According to DFT (r2SCAN), Mn6CoRu (C2/m) (remark: the magnetic order is undecided) has a net magnetic moment μ of 0.0 μB/atom. According to r²SCAN+rVV10, Sc₃SnB (#221) has a net magnetic moment μ of 0.0 μB/atom. According to r²SCAN+U, spinel cobalt manganite (remark: the magnetic order is undecided) has a net magnetic moment μ of 0.0 μB/atom. As measured, CoMn2O4 (spinel) has a saturation moment per atom of 0.014 μB (4 K). At the DFT (r2SCAN) level, Nb3Co4B7 (Cmcm) (remark: the magnetic order is undecided) shows a net magnetic moment μ of 0.1 μB/atom. At the DFT (r2SCAN) level, HfTiO₄ (hafnium titanate) (#113) shows a net magnetic moment μ of 0.0 μB/atom. According to DFT (r2SCAN), Cr₉CoB₆ (#87) has a net magnetic moment μ of 0.0 μB/atom. According to DFT (r2SCAN), Ti4SiN3 (P63/mmc) has a net magnetic moment μ of 0.0 μB/atom. According to r²SCAN+rVV10, Cu₂CdSnTe₂Se₂ (#5) has a net magnetic moment μ of 0.0 μB/atom.